At the DFT (r2SCAN) level, the strontium copper oxide Sr$_4$CuO$_5$ (Cmcm) shows a mean atomic volume of 16.1 Å³/atom.